Calculated properties

Compound & Space group & System & Theory & Remark & Result \\
\hline
tetragonal Na$_2$PoI$_6$ & I4/m & - & DFT (PBEsol) & - & atomic volume 39.8 Å³ per atom \\
tetragonal Zn$_5$Ni$_4$Pd & P4/mmm & - & LAK & doubtful: it includes the strain energy of another functional's geometry & ΔH$_f$ -0.23 eV/atom \\
rhombohedral Pb$_2$TlKCl$_6$ & R3 & +1% biaxial strain parallel to (10$\bar{1}$0) & PET-MAD-S 1.6 (machine-learned potential) & - & strain energy per atom 0.415 meV atom⁻¹; mean biaxial stress (tension positive) 0.196 GPa \\
KSr2O6I & R-3 & -0.75% biaxial strain in the (11-20) plane & r²SCAN+D3(BJ) & - & average high-frequency dielectric constant 3.089; mean long-wavelength refractive index 1.758 \\
tetragonal Sn$_4$AuPd & P4/mmm & - & DFT (PBEsol) & - & ΔH$_f$ -0.29 eV/atom \\
Cd2GeSe4 & I-4 & - & DFT (PBEsol) & - & bulk elastic modulus 35 GPa \\
monoclinic GeSeTe & C2/m & - & hybrid DFT (HSE06) & doubtful: it includes the strain energy of another functional's geometry & ΔH$_f$ -0.02 eV/atom \\
tetragonal LiBa$_2$ & I4/mcm & - & hybrid DFT (HSE06) & - & atomic volume 53.7 Å³ per atom \\
tetragonal AlZn$_2$LiSe$_4$ & I$\bar{4}$2m & - & HISS & - & average electron effective mass 0.19 m0 \\
tetragonal PtAu$_2$Sc$_3$ & P4/mmm & - & hybrid DFT (HSE06) & - & density of electronic states g(E) within roughly 0.2 eV on either side of the Fermi level 0.442 states/eV per atom \\
AlSb3S2Se4 & Cm & - & LAK & - & theoretical direct band gap 1.711 eV \\
orthorhombic Bi$_2$TeO$_6$ & Ccce & - & DFT (PBEsol) & - & bulk elastic modulus 115 GPa \\
ScRhAg2 & I4/mmm & - & MS2 & - & atomic volume 16.5 Å³ per atom \\
BaCa2Pb3S6 & C2/m & - & PET-MAD-S 1.6+D3(BJ) (machine-learned potential) & - & bulk elastic modulus 54 GPa \\
tetragonal In$_4$YN$_5$ & I$\bar{4}$m2 & - & vdW-DF & - & ΔH$_f$ -0.39 eV/atom \\
Sc2CuAl3 & R-3m & - & DFT (r2SCAN) & - & ρλ product along [001] 9.496 10⁻¹⁶ Ω m² \\